{"formula": "TaNb3P8", "sg": "P1", "case": "+3.6% biaxial strain in the (001) plane", "xc": "DFT (PBEsol)", "mean atomic volume [Å^3/atom]": 16.3}